When C13H15N5O2S in P-1 is calculated with r²SCAN+rVV10, the E_f is -0.17 eV/atom.
We ran r2SCAN meta-GGA on HfTi6Sn4 in R-3m and found that its electronic density of states at the Fermi level N(E_F) is 0.60 per eV per atom.